DFT results

DFT-r2SCAN gives zinc beryllium telluride (ZnBe3Te4) (space group C2, #5) a total magnetic moment per atom of 0.0 Bohr magnetons per atom.
DFT-r2SCAN predicts that Au7 Ge2 Ru6 Si3 (space group P4/mmm, #123) has a total magnetic moment per atom of 0.0 Bohr magnetons per atom.
B3LYP predicts that ramsdellite TiO2 (space group Pnma, #62) has a total magnetic moment per atom of 0.0 Bohr magnetons per atom.
DFT-r2SCAN gives lutetium scandium telluride (LuScTe2) (space group P-3m1, #164) a total magnetic moment per atom of 0.0 Bohr magnetons per atom.